Compound & Space group & System & Functional & Remark & DOS within ~0.4 eV of E_F [states/eV per atom] \\
\hline
Nb5Si3 & P6_3/mcm & niobium-site cadmium (Cd_Nb) (8-fold site), 1 in every 20 substituted & SCAN+rVV10 & - & 0.626 \\
La2Ir3PtSn4 & P-4m2 & neutral vacancy on the tin sublattice (V_Sn) (site 2 of 3), 30-atom simulation cell & hybrid DFT (HSE06) & - & 0.556 \\
Ca2LaGa6 & P-31m & - & DFT (r2SCAN) & - & 0.405 \\
Hf2TiN3 & P2_1/m & - & N12-SX & - & 0.274 \\
Pt4Ni3Al2 & C2/m & neutral antisite aluminum on the nickel sublattice (Al_Ni) (next to 3 Al, 3 Ni and 6 Pt), 36-atom simulation cell & DFT (r2SCAN) & - & 0.850 \\
Ta4Ni3 & Cmmm & neutral vacancy on the tantalum sublattice (V_Ta) (14-fold site), 28-atom simulation cell & DFT (PBEsol) & - & 0.937 \\
Hf3CoSi3 & C2/m & silicon-site antimony (Sb_Si) (next to 3 Co, 5 Hf and 1 Si), doped with 5.56% antimony & hybrid DFT (HSE06) & doubtful: the average over energy may be far from the value at the Fermi level itself, and can even change the other way & 0.367 \\
AuCu6Sn5 & P-6m2 & neutral vacancy on the tin sublattice (V_Sn) (site 3 of 3), 36-atom simulation cell & r2SCAN+rVV10 & - & 0.353 \\